Simulation summary

[r2SCAN] amorphous InGaZnO₄ quenched at 270 K/ps, In atom (bonded to 6 O; 2.65 Å from the defect) at interstitial H (charge -1; as a hydroxyl; nearest metals Ga at 2.2 Å, In at 2.6 Å, In at 2.6 Å, Zn at 2.9 Å and In at 3.4 Å) (remark: not checked against measurements; a learned potential made the glass; it may ionize in a larger cell; metals trap two of the electrons, and in HSE06 such forms are almost never as stable as charge +1; without the cell's charged background, about 0.2 eV higher per unit of positive charge; with the core hole its sign may differ): initial-state In 1s binding-energy shift (relative to its element's mean in the defect-free film) = -0.11 eV, initial-state In 1s binding-energy shift (relative to the same atom without the defect) = 0.02 eV